Q: What does GGA-PBEsol give for AlInNb2O8 [Cm]?
A: The ε_s is 15.9.

Task: estimate the BEEF-vdW result for Li₃PSe₃S [Cm].
Answer: enthalpy of formation -0.85 eV/atom